Simulation summary

Crystal	Symmetry	Theory	Result
Zr2Ge	I4/mcm	PBEsol	ρph(300 K) along the most conductive axis 11.79 micro-ohm cm; maximum-to-minimum directional resistivity ratio 2.64; phonon-limited electrical resistivity at 77 K from the Ziman formula 2.74 micro-ohm cm; phonon-limited (1/ρ)(dρ/dT) at T = 300 K 0.368 % per K; Drude relaxation time at 300 K 18.0 fs; Drude plasma frequency ωp from PBEsol 3.68 eV
Rb4O	P2/c	r2SCAN	ρph(300 K) along the most conductive axis 13.03 micro-ohm cm
YB2C2	P4/mbm	PBEsol	ρph(300 K) along the most conductive axis 14.58 micro-ohm cm; maximum-to-minimum directional resistivity ratio 1.02; phonon-limited electrical resistivity at 77 K from the Ziman formula 1.00 micro-ohm cm; phonon-limited (1/ρ)(dρ/dT) at T = 300 K 0.476 % per K; Drude relaxation time at 300 K 12.3 fs; Drude plasma frequency ωp from PBEsol 5.19 eV
L12 Ni3Pd	Pm-3m	PBEsol	ρph(300 K) along the most conductive axis 2.13 micro-ohm cm; average transport spin polarization P (phonon scattering only) 75 %; unsigned mean current spin polarisation with phonon scattering alone 75 %; largest phonon-limited transport spin polarisation along any direction 75 %